Simulation summary

| Compound | Space group | System | Functional | Remark | Result |
|---|---|---|---|---|---|
| monoclinic HfO$_{2}$ | P2$_{1}$/c, monoclinic | complex of a substitutional Si impurity at the Hf site and a vacancy on the O sublattice, charge -2, on the O site with 3 Hf at 2.04 to 2.14 Å, atom: Hf with 6 O at 2.04 to 2.27 Å and 1 Si at 2.81 Å, 2.2 Å from the defect | r2SCAN ΔSCF | such values missed their lab check, which had only other elements; the frozen core may make Hf's shifts 10 to 20% too large | core-level Hf 4f binding-energy shift (relative to the perfect crystal) -1.39 eV; initial-state part of the Hf 4f shift (relative to the perfect crystal) -0.72 eV; final-state (screening) part of the Hf 4f shift (relative to the perfect crystal) -0.67 eV |
| HfZrO$_{4}$ | Pc, monoclinic | oxygen divacancy, polar orthorhombic phase, Hf and Zr in alternate (001) planes, charge -2, on the O site with 2 Hf at 2.04 to 2.13 Å and 1 Zr at 2.17 Å and the O site with 2 Hf at 2.13 to 2.25 Å and 2 Zr at 2.13 to 2.26 Å, atom: Hf with 5 O at 2.09 to 2.31 Å, 1.9 Å from the defect | r2SCAN ΔSCF | such values missed their lab check, which had only other elements; the frozen core may make Hf's shifts 10 to 20% too large | core-level Hf 4f binding-energy shift (relative to the perfect crystal) -1.60 eV; initial-state part of the Hf 4f shift (relative to the perfect crystal) -0.65 eV; final-state (screening) part of the Hf 4f shift (relative to the perfect crystal) -0.95 eV |
| zircon-type HfSiO$_{4}$ | - | substitutional La impurity at the Hf site, charge -1, atom: Hf with 8 O at 2.10 to 2.38 Å, 3.6 Å from the defect | r2SCAN ΔSCF | such values missed their lab check, which had only other elements; the frozen core may make Hf's shifts 10 to 20% too large | core-level Hf 4f binding-energy shift (relative to the perfect crystal) -0.31 eV; initial-state part of the Hf 4f shift (relative to the perfect crystal) -0.32 eV; final-state (screening) part of the Hf 4f shift (relative to the perfect crystal) 0.01 eV |
| TiN(001)/amorphous HfO$_{2}$/TiN(001) with an excess of 5.2 O atoms nm⁻² | - | Hf atom (bonded to 6 O at 1.96 to 2.20 Å and 1 N at 2.57 Å; 2.1 Å from the defect's centre; 2.5 Å into the amorphous HfO2 from the electrode's outer plane) at an O vacancy (2.1 Å into the amorphous HfO2 from the electrode's outer plane) in a stack | PBEsol ΔSCF on r2SCAN geometries | atoms' shifts narrowly missed their lab check; one small model of the interface; the stack has a lower, rebuilt form; includes a wider rearrangement of the stack; atoms move off their sites; the shift's zero is unsure by a few tenths of an eV; the frozen core made Hf's shifts 21% too large in test molecules | core-level Hf 4f binding-energy shift (relative to the mean line 3 to 5.5 Å from the metal in the amorphous HfO2 without the defect) -0.14 eV; initial-state part of the Hf 4f shift (relative to the mean line 3 to 5.5 Å from the metal in the amorphous HfO2 without the defect) 0.00 eV; final-state (screening) part of the Hf 4f shift (relative to the mean line 3 to 5.5 Å from the metal in the amorphous HfO2 without the defect) -0.14 eV |